single layer of WSe2, one impact of a neutral 25 eV Xe atom, incident along the normal, aimed at a point 0.1 Å from the highest W atom, on a line that passes 1.84 Å from Se at the top and 1.87 Å from Se at the top, slab at 0 K, depths below the host's highest atom, negative above it | r²SCAN molecular dynamics (remark: one trajectory, not a mean) | slab kinetic energy at 1.3 fs: 0.00 eV | slab kinetic energy at 11.6 fs: 0.00 eV | slab kinetic energy at 22.3 fs: 0.01 eV | slab kinetic energy at 33.5 fs: 0.11 eV | slab kinetic energy at 46.2 fs: 1.32 eV | slab kinetic energy at 52.7 fs: 3.03 eV
reaction NiCp(NO)(g) + 5/2 N2H4(g) → Ni(s) + 5 HCN(g) + 5 H2(g) + NO(g) | optB88-vdW//rev-vdW-DF2 (remark: this method missed its lab check, putting depositions too far uphill) | electronic energy of reaction: 5.75 eV | reaction free energy ΔG(T = 200 °C, p_i = 1 bar for each gas): -0.82 eV | reaction free energy ΔG(T = 300 °C, p_i = 1 bar for each gas): -1.89 eV | reaction free energy ΔG(T = 400 °C, p_i = 1 bar for each gas): -2.97 eV
surface-hydroxylated α-Al2O3(0001) with bridge-bonded OH at an areal density of 15.3 nm⁻², band of the skeletal bend at C bonded to O and Ru (mixed with the skeletal bend at Ru bonded to six C and O; the lower in wavenumber of 2 such; one mode per cell) at the reacting site after the step Ru(chd)(CO)3 → Ru(chd)(CO)2* + CO (chd = 1,3-cyclohexadiene), 1.4 nm² cell | rev-vdW-DF2 (remark: not checked against measurements; the product may have lower forms; less sure, as it couples to atoms that were held) | IR band intensity per simulation cell (electric field along the surface normal): 0.2 km/mol
H2O adsorbed on the Si/Ti termination of Ti5Si3(0001) | rev-vdW-DF2 (remark: this method missed its lab check on binding energies; the program warned about an electronic state) | harmonic Gibbs free energy of adsorption at 10 Pa and 200 °C: 0.19 eV | harmonic Gibbs free energy of adsorption at 10 Pa and 300 °C: 0.40 eV | harmonic Gibbs free energy of adsorption at 10 Pa and 400 °C: 0.61 eV
Zr-site-substituted SrZrO3 in the perovskite structure (1 Ge per 8 f.u.), stress-free, space group P-1 | DFT (PBEsol) (remark: not checked against measurements) | computed band gap: 3.78 eV
rutile stannic oxide (space group No. 136), Al-for-Sn substitution, net spin 2 μB at charge +1 and 1 μB at charge 0 | HISS (remark: such values missed their lab check) | energy released on relaxing charge state +1 from the equilibrium geometry of charge state 0 to its own: 1.42 eV | Huang-Rhys parameter for charge state +1, from the relaxed geometry of charge state 0: 43 | accepting-mode phonon energy ħΩ for charge state +1, along the +1/0 configuration coordinate: 29 meV | energy released on relaxing charge state 0 from the equilibrium geometry of charge state +1 to its own: 1.46 eV | Huang-Rhys parameter for charge state 0, from the relaxed geometry of charge state +1: 40 | accepting-mode phonon energy ħΩ for charge state 0, along the +1/0 configuration coordinate: 32 meV
amorphous SiO2 with 4.1 OH groups/nm², N atom (in C2H6NSb; bonded to 2 C and Sb) of the adsorbed product of the step O-H* + O-Sb(NMe2)2* → (O)2Sb(NMe2)* + HNMe2 (earlier: Sb(NMe2)3 binds at O-H and loses NMe2 as HNMe2), coverage 0.69 per nm² | PBEsol ΔSCF on r²SCAN+rVV10 geometries (remark: its lab check passed, but had no case like this; one small patch, and a learned potential made the glass; the surface is metastable, as it has a lower form; the product may have lower forms; less sure, as electrons probably drifted into a level that the hole pulls down) | N 1s binding energy (referenced to the vacuum level of the adsorbate-free surface, calibrated to one measured line): 404.04 eV
boron ingress at the (110) face of niobium, 1.6 B atoms/nm², from its most stable site up to 2.15 Å deep to that 2.15 to 4.3 Å deep | r²SCAN+rVV10 + harmonic transition-state theory on rescaled rev-vdW-DF2 geometries and vibrations (remark: not checked against measurements) | log₁₀ rate constant (s⁻¹) at 200 °C: -2.1 | log₁₀ rate constant (s⁻¹) at 300 °C: 0.6 | log₁₀ rate constant (s⁻¹) at 400 °C: 2.4
zinc-blende GaP (space group F-43m), Sn on P's site, charge +1, spin 1, about C3v symmetry, nucleus: Ga with 3 P at 2.32 to 2.34 Å and 1 Sn at 2.64 Å, 2.64 Å from the atom with the most spin, mean of 3 alike | r²SCAN on HSE06 geometries (remark: the ground state is unsure; the isotropic part lacks core polarization; in a test radical the isotropic part was over 25% off the all-electron value) | Fermi contact term for ⁶⁹Ga: -4.88 MHz | ⁶⁹Ga anisotropic hyperfine parameter b (A∥ = a + 2b): 21.7 MHz
reaction Ru(Me-amd)2(CO)2* → Ru(Me-amd)(CO)2* + Me-amd* on Al-terminated RuAl(100) precovered with 22.3 Ru per nm², 1.61 nm² cell, Me-amd: N,N'-dimethylacetamidinate | harmonic transition-state theory on RPBE//rev-vdW-DF2 (remark: an adsorbed state may be short-lived; the surface itself rearranges; the layer rearranges into a higher form than its reference, and a lower one may exist; the search may have missed a lower arrangement of the layer; no saddle, as the path falls straight to the products; may be too fast, as any rise to the separated fragments isn't counted) | log10 k_fwd (s⁻¹) at 200 °C: 13.0 | log10 k_fwd (s⁻¹) at 300 °C: 13.1 | log10 k_fwd (s⁻¹) at 400 °C: 13.1
reaction cyclo[C(CH2CH3)CH2CH2CHCH]* → EtCpH* + H* on Al-terminated Ni2Al3(10-11), EtCpH: 1-ethylcyclopentadiene | optB88-vdW//rev-vdW-DF2 (remark: not checked against measurements) | reaction energy with each species adsorbed separately: 0.02 eV
H-saturated 4H-SiC(000-1) (one H on each topmost C) after 1.0 HF/nm² of adsorption, reaction HF(g) → HF(surface, split or whole), 0.98 nm² cell | rev-vdW-DF2//r²SCAN+rVV10 (remark: r2SCAN+rVV10 missed its lab check on metals; a rebuilt layer, which a real surface needn't reach; on the hexagonally stacked one of this polytype's two terraces) | average reaction energy from zero to this coverage: -0.82 eV
single Sb adatom at a close-packed step of W(110) | r²SCAN+rVV10 (remark: this method missed its lab check on barriers; the slab's magnetism may be an artefact) | E_a for hopping on the upper terrace: 0.711 eV | E_a for hopping along the step foot: 0.557 eV | step-descent barrier by hopping, from the upper step edge: 0.817 eV | ESB for a descending hop (descent transition state relative to terrace transition state): 0.387 eV | step-down diffusion barrier via atomic exchange, relative to the upper-edge site: 1.698 eV | saddle-point energy for step descent by exchange relative to the terrace-diffusion saddle point: 1.269 eV
a-In–Ga–Zn–O with cation ratio In:Ga:Zn = 1:1:4, O atom (bonded to 4 Zn; 3.42 Å from the defect) at interstitial H (charge -1; as a hydroxyl; nearest metals Zn at 2.5 Å, Zn at 2.5 Å, Zn at 2.5 Å, Zn at 2.8 Å and Ga at 3.2 Å) | HSE06 on r²SCAN geometries (remark: such values missed their lab check; a learned potential made the glass; it may ionize in a larger cell; metals trap two of the electrons, and in HSE06 such forms are almost never as stable as charge +1; the sign means little, as η is near 1) | nuclear quadrupole coupling constant C_Q of ¹⁷O: 2.54 MHz
clean In0.5Ga0.5As(110) slab, C atom (bonded to 2 H, C and S) of intact adsorbed EtSH, coverage 0.69 per nm² | PBEsol ΔSCF on r²SCAN+rVV10 geometries (remark: its lab check passed, but had no case like this; the alloy is an ordered stand-in) | C 1s binding energy (referenced to the vacuum level of the adsorbate-free surface, calibrated to one measured line): 290.47 eV
monoclinic zirconium dioxide, Ca-for-Zr substitution neighboring a C-for-O substitution, charge -1, spin 1/2, on the O site with 3 Zr at a mean 2.09 Å, about C1 symmetry, nucleus: Zr with 6 O at 2.05 to 2.31 Å and 1 C at 2.25 Å, 2.25 Å from the atom with the most spin | r²SCAN on HSE06 geometries (remark: the isotropic part is numerically unsure by about 3 MHz; the isotropic part lacks core polarization; in a test radical the isotropic part was over 25% off the all-electron value) | ⁹¹Zr isotropic hyperfine coupling constant: 13.6 MHz